| Formula | Case | Functional | Result |
|---|---|---|---|
| polar orthorhombic (Pca21) HfO₂ with Ca on 6.25% of the cation sites and compensating vacancies on 3.12% of the O sites | film constrained in plane to the (111) net of the polar phase, biaxially strained by -2%, own lowest-energy orientation, alloy modeled by one Hf₃₀Ca₂O₆₂ SQS | r2SCAN+rVV10 | effective coordination number of Ca 5.9; mean bond length of Ca 2.286 Å; effective coordination number of Hf 6.6; mean bond length of Hf 2.111 Å; effective coordination number of O 3.4; mean bond length of O 2.115 Å |
| layered hexagonal Al₀.₇₅Sc₀.₂₅N alloyed with Ca and Hf (4.17% and 4.17% of the cation sublattice, respectively), flat layers imposed | fully relaxed, single Al₃₂Sc₁₂Hf₂Ca₂N₄₈ SQS | r2SCAN+rVV10 | effective coordination number of Ca 4.9; mean bond length of Ca 2.252 Å; effective coordination number of N 4.5; mean bond length of N 2.014 Å |